DFT results

OFR2 gives Co₄In₃Sn₂Sb [P3m1] a D(E) averaged from about 0.2 eV below to about 0.2 eV above E_F of 0.826 states/eV per atom. BEEF-vdW gives LaPtGa₂ [Cmcm] a D(E) averaged from about 0.2 eV below to about 0.2 eV above E_F of 0.683 states/eV per atom. PBEsol gives Ti5VAlC3 [R3m] (+1% uniaxial strain along [0001], other dimensions held) a D(E) averaged from about 0.2 eV below to about 0.2 eV above E_F of 0.602 states/eV per atom, an electron spin polarization in an energy window around E_F of 16.67 % and a maximum local spin moment of 0.431 μB. mBEEF gives CoCu₄In [F-43m] (under biaxial strain of +1.6% in the (001) plane, other dimensions fixed) (remark: doubtful: the cells may be in different spin or electronic states, so their differences needn't come from the stated change) a D(E) averaged from about 0.2 eV below to about 0.2 eV above E_F of 0.802 states/eV per atom, an electron spin polarization in an energy window around E_F of -51.69 % and a maximum local spin moment of 2.111 μB. MS0 predicts that SrZrPI [R3m] (remark: doubtful: the average over energy may be far from the value at the Fermi level itself, and can even change the other way) has a D(E) averaged from about 0.2 eV below to about 0.2 eV above E_F of 0.346 states/eV per atom. rev-vdW-DF2 predicts that Nb₂MoSe₄Te₂ [P3m1] has a D(E) averaged from about 0.2 eV below to about 0.2 eV above E_F of 0.823 states/eV per atom. r2SCAN gives Pd₅Ag [C2/m] (ε_biax = -1% in the (001) plane) a D(E) averaged from about 0.2 eV below to about 0.2 eV above E_F of 1.577 states/eV per atom, an elastic strain energy of 2.604 meV/atom and an average of the two in-plane principal stresses (tension taken as positive) of -2.947 GPa. PBEsol gives ZrTa3C4 [Pm-3m] (on the lattice of Ta3MoC4) a D(E) averaged from about 0.2 eV below to about 0.2 eV above E_F of 0.271 states/eV per atom.